reaction Ru(dmbd)(CO)3(g) + 6 AlH3(N(CH3)3)(g) → RuAl6(s) + dmbd(g) + 6 N(CH3)3(g) + 3 CO(g) + 9 H2(g), dmbd: 2,3-dimethylbutadiene / ωB97M(2) with measured sublimation enthalpies and rev-vdW-DF2's formation energy of the solid (remark: the same calculation in ωB97M-V missed its lab check) / ΔH_rxn(298 K): 1.16 eV
diamond cubic Si (Fd-3m), interstitial Fe, in its lowest form at each charge / DD-r²SCAN / relaxation volume in charge state 0: 0.7 Å³ / slope of the defect formation energy versus biaxial strain in the (001) plane (tensile positive) for charge state 0: -5 meV/% / ∂E_form/∂ε for [110] uniaxial loading with free lateral relaxation, tensile strain positive, charge 0: -2 meV/%
Ru(CH3)Cp adsorbed on Ru(0001) / rev-vdW-DF2 / net QTAIM charge on the adsorbate: -0.42 e / ΔΦ_ads at an area of 1.02 nm² per adsorbate: -0.97 eV / highest adsorbate normal-mode frequency (harmonic approximation): 3090 cm-1
c-In₂O₃, Ga-on-In substitution, 6-coordinate In site, mean In–O bond length 2.18 Å, spin-only moments 1 μB (charge +1) and 0 μB (charge 0) / HISS (remark: such values missed their lab check) / vertical emission energy for radiative electron capture at charge state +1: 1.33 eV
gas-phase dissociation In(vinyl) → In + C2H3 / PBE0-D3(BJ)//ωB97X-D3(BJ) (remark: not checked against measurements) / bond dissociation energy (BDE) at 0 K: 2.49 eV
dissociative electron attachment to gas-phase ZrF₄(CO) yielding F⁻ and ZrF₃(CO) / r²SCAN-D4//ωB97X-D3(BJ) (remark: not checked against measurements) / 0 K thermochemical threshold energy: 2.91 eV
Mo(N(CH₃)₂)2 adsorbed on a (110)-oriented, silicon-terminated Mo₅Si₃ substrate / r²SCAN+rVV10//rev-vdW-DF2 (remark: the same calculation in rev-vdW-DF2 missed its lab check) / formation energy w.r.t. Mo(s) + CH₄(g) + NH₃(g) + H₂(g): 3.17 eV
gas-phase dissociation Me-amd → CH3NCCH3 + NMe, parent molecule: the neutral radical of the N,N'-dimethylacetamidinato ligand / r²SCAN-D4//ωB97X-D3(BJ) (remark: not checked against measurements) / bond dissociation energy (BDE) at 0 K: 3.33 eV
*CH₃C(CH₂)CH₃ → *CH₃C(CH)CH₃ + *H over Rh(111) / harmonic transition-state theory on r²SCAN+rVV10//rev-vdW-DF2 (remark: the same calculation in rev-vdW-DF2 missed its lab check on barriers; the slab's lower magnetic state isn't used) / base-10 logarithm of the forward reaction rate constant in s⁻¹ at 200 °C: 9.9 / base-10 logarithm of the forward reaction rate constant in s⁻¹ at 300 °C: 10.5 / base-10 logarithm of the forward reaction rate constant in s⁻¹ at 400 °C: 10.8 / lg(k_rev/s⁻¹) at 300 °C, site-normalised, unit coverages: 7.7 / log10 of the reaction probability per incident gas molecule at 300 °C: 0.0
tetragonal (P42/nmc) HfO2 with Sc on 6.25% of the cation sites and Nb on 6.25% of the cation sites, stress-free, one quasi-random Hf28Sc2Nb2O64 cell / r²SCAN+rVV10 (remark: not checked against measurements) / shortest pseudocubic lattice parameter: 5.049 Å / middle pseudocubic lattice parameter: 5.050 Å / length of the longest pseudocubic cell edge: 5.183 Å
LaSi₂ (I4₁/amd), 0.2 atomic percent excess silicon / RPBE + transition-state theory with r²SCAN vibrations (remark: the same calculation in r2SCAN missed its lab check on diffusion in compounds; leaves out a mechanism that could be faster; a lower path may exist) / activation energy for net-transport (non-tracer) diffusion of La along the c axis at 300 °C: 2.78 eV / lg D of La parallel to c at 100 °C, mass-transport diffusivity rather than tracer diffusivity, D in cm² s⁻¹: -39.4 / lg D of La parallel to c at 300 °C, mass-transport diffusivity rather than tracer diffusivity, D in cm² s⁻¹: -26.2 / lg D of La parallel to c at 400 °C, mass-transport diffusivity rather than tracer diffusivity, D in cm² s⁻¹: -22.6
InGaZnO₄ (P2/m), pair made of a N-on-O substitution and a N-on-O substitution, cation-ordered supercell, global-minimum configuration found per charge state / r2SCAN (remark: the supercell may bias an open shell's anisotropy; not checked against measurements) / minimum principal component of the elastic dipole tensor, charge state -1, Fermi level at the valence band maximum (positive for expansion): 1.1 eV / intermediate principal value of the elastic dipole tensor (positive = expansive) for charge state -1, Fermi level at the VBM: 3.3 eV / largest principal value of the elastic dipole tensor in charge state -1 with the Fermi level at the VBM (positive for lattice expansion): 4.9 eV
Hf₀.₅Zr₀.₅O₂ with the monoclinic P21/c structure and dual cation substitution by Al (12.5%) and Nb (12.5%), zero pressure, one Hf₁₂Zr₁₂Al₄Nb₄O₆₄ SQS / HSE06 on r²SCAN+rVV10 geometries (remark: not checked against measurements) / calculated Eg (counting any defect levels): 4.40 eV
gaseous SnH(OH)3, name: hydridotrihydroxotin / ωB97M-V without VV10//ωB97X-D3(BJ) / electric dipole moment: 0.48 D
bare Mo(110), S atom (bonded to H and C, and to 2 Mo of the surface) of intact adsorbed PhSH, coverage 0.89 per nm² / PBEsol ΔSCF on r²SCAN+rVV10 geometries (remark: not checked against measurements; at best metastable, as a reacted form is lower) / core-level S 2p3/2 binding-energy shift (relative to S bonded to H and C in gaseous PhSH, after adding the adsorbate-free surface's work function): -0.57 eV
originally bare TiN(100) in which 1.4 N per nm² were replaced by 3 F apiece, removal of one surface atom as NF3(g), simulation cell with a 0.71 nm² cross-section parallel to the surface / RPBE//r²SCAN+rVV10 (remark: not checked against measurements; an upper bound) / E_rem, lowest value among the sites found, any ligands sourced from the surface: 13.85 eV